crystal & case & method & remark & result \\
\hline
CCC adsorbed on the Co/Si-terminated CoSi2(110) surface & - & rev-vdW-DF2 & - & net adsorbate charge (Bader partitioning of the electron density) -1.78 e; work function change upon adsorption at one adsorbate per 1.21 nm² 0.11 eV; highest unscaled harmonic adsorbate frequency ω_max 1674 1/cm \\
IrH(CO)4 adsorbed on Ir(111) precovered with 5.8 NH per nm² & 1.03 nm² cell & rev-vdW-DF2 & the layer rearranges into a higher form than its reference, and a lower one may exist; an adsorbed state may be short-lived & net adsorbate charge (Bader partitioning of the electron density) -0.48 e; Δφ on adsorption 0.95 eV; highest unscaled harmonic adsorbate frequency ω_max 2026 1/cm \\
RuCp2 adsorbed on Pt(111), with a quarter layer of O in fcc hollows (2×2) & coverage 0.94 per nm², intact & r2SCAN+rVV10 & the program warned about an electronic state; partly dissociated, with a bond stretched by over 18%; a bond of the surface opens & Bader net charge on the adsorbed molecule or its fragments 1.12 e; ΔΦ -1.82 eV \\
C2H4 adsorbate on the Si-terminated (011) surface of PtSi (axis setting b < a < c) precovered with 15.8 Si atoms per nm² & in-plane cell area 1.58 nm² & rev-vdW-DF2 & the surface itself rearranges; the layer rearranges into a higher form than its reference, and a lower one may exist; the search may have missed a lower arrangement of the layer & net adsorbate charge (Bader partitioning of the electron density) -1.23 e; Δφ on adsorption -0.25 eV; highest unscaled harmonic adsorbate frequency ω_max 2978 1/cm \\
TiCp2(NH) adsorbed on N/Ti-terminated TiN(100) & - & rev-vdW-DF2 & - & net adsorbate charge (Bader partitioning of the electron density) -0.58 e; work function change upon adsorption at one adsorbate per 1.34 nm² 0.02 eV; highest unscaled harmonic adsorbate frequency ω_max 3408 1/cm \\
HCOO on Ru(0001) with 1.3 hfac nm⁻² preadsorbed & 1.59 nm² cell, hfac: hexafluoroacetylacetonate & rev-vdW-DF2 & - & net adsorbate charge (Bader partitioning of the electron density) -0.55 e; Δφ on adsorption -0.22 eV; highest unscaled harmonic adsorbate frequency ω_max 2965 1/cm \\
Mo(CO)6 adsorbed on Mo(321) precovered with 10.8 H per nm² & 1.67 nm² cell & rev-vdW-DF2 & it may split as it lands & net adsorbate charge (Bader partitioning of the electron density) -3.34 e; Δφ on adsorption 0.22 eV; highest unscaled harmonic adsorbate frequency ω_max 2036 1/cm \\
Si2H6 on clean GaN(10-10) & coverage 1.01 × 10¹⁴ cm⁻², molecular state & r2SCAN+rVV10 & at best metastable, as a reacted form is lower in r2SCAN+rVV10; some Bader basins are ill defined & Bader net charge on the adsorbed molecule or its fragments 0.01 e \\
atomic F adsorbed on Si-terminated MnP-type RhSi(011) (axes b < a < c) precovered with 10.1 F per nm² & in-plane cell area 1.58 nm² & rev-vdW-DF2 & the surface itself rearranges; the layer has a lower arrangement that the search missed; may include a further rebuilding of the surface & net adsorbate charge (Bader partitioning of the electron density) -0.85 e; Δφ on adsorption 0.10 eV; highest unscaled harmonic adsorbate frequency ω_max 566 1/cm \\
Zr(CH3CH(CH2)CH3)Br3 adsorbed on Al-terminated D023-ZrAl3(110) & - & rev-vdW-DF2 & - & net adsorbate charge (Bader partitioning of the electron density) -1.44 e; work function change upon adsorption at one adsorbate per 1.47 nm² -0.08 eV; highest unscaled harmonic adsorbate frequency ω_max 2996 1/cm \\
DMATMS adsorption on bare GaSb(110) & coverage 0.63 × 10¹⁴ cm⁻², molecular state & r2SCAN+rVV10 & - & Bader net charge on the adsorbed molecule or its fragments 0.04 e; vacuum-level change caused by the adsorbate -0.84 eV \\
AlI3* on Al/Sc-terminated Al3Sc(111) precovered with 4.3 N(CH3)2/nm² & in-plane cell area 1.16 nm² & rev-vdW-DF2 & an adsorbed state may be short-lived & net adsorbate charge (Bader partitioning of the electron density) -0.20 e; Δφ on adsorption 0.56 eV; highest unscaled harmonic adsorbate frequency ω_max 375 1/cm \\
CH3O adsorbed on Rh(211) precovered with 9.4 CO per nm² & 1.07 nm² cell & rev-vdW-DF2 & - & net adsorbate charge (Bader partitioning of the electron density) -0.28 e; Δφ on adsorption -0.33 eV; highest unscaled harmonic adsorbate frequency ω_max 3039 1/cm \\
hydroxylated bixbyite In2O3(111) (3.4 bridging OH per nm²) with adsorbed NF3 & coverage 0.56 × 10¹⁴ cm⁻², molecular state & r2SCAN+rVV10 & at best metastable, as a reacted form is lower in r2SCAN+rVV10 & Bader net charge on the adsorbed molecule or its fragments -0.02 e; vacuum-level change caused by the adsorbate -0.04 eV \\
TaBr5 on Al-terminated Al3Ta(110) with 7.2 preadsorbed CH3 per nm² & in-plane cell area 1.4 nm² & rev-vdW-DF2 & an adsorbed state may be short-lived; the layer has a lower arrangement that the search missed & net adsorbate charge (Bader partitioning of the electron density) -0.06 e; Δφ on adsorption -0.10 eV; highest unscaled harmonic adsorbate frequency ω_max 272 1/cm \\
Mo((CH3)3CN)2(N(CH3)2)2 adsorbed on Si-terminated tetragonal MoSi2(112) precovered with 4.8 H per nm² & in-plane cell area 1.65 nm² & rev-vdW-DF2 & - & net adsorbate charge (Bader partitioning of the electron density) -0.81 e; Δφ on adsorption -1.32 eV; highest unscaled harmonic adsorbate frequency ω_max 3066 1/cm \\